## amorphous In-Zn oxide (In:Zn = 1:1), O atom (neighbours Zn at 2.05 Å (which has 4 O), In at 2.13 Å (5 O), In at 2.13 Å (5 O), In at 2.14 Å (6 O); 2.67 Å from the defect) at an O vacancy (charge 0; the missing O was bonded to 3 In and 1 Zn; nearest metals Zn at 1.9 Å, In at 2.1 Å, In at 2.2 Å, In at 2.7 Å and Zn at 3.3 Å), 1 eV broadening, energy scale calibrated to ZnO's measured peak
r²SCAN with a full core hole results
remark: such values missed their lab check; a learned potential made the glass; the structure isn't a minimum in HSE06; it may ionize in a larger cell
leading-edge position of the O K-edge XAS at σ_abs = 0.25 Mb: 530.98 eV
centroid energy of the O K-edge absorption spectrum between 528 and 548 eV: 538.28 eV
E_peak (O K-edge XAS, peak 1 of 2): 536.4 eV
E_peak (O K-edge XAS, 2nd of 2 peaks): 544.5 eV

## reaction Co(EtCp)2* → Co(cyclo[C(CHCH3)CHCHCHCH])(EtCp)* + H* on Si-terminated CoSi2(111)
RPBE//rev-vdW-DF2 results
remark: the barrier may be too low, as DFT didn't follow the whole path
activation energy (E_a) relative to the adsorbed reactant state: 1.59 eV
E_TS relative to the gas-phase reactant: 1.03 eV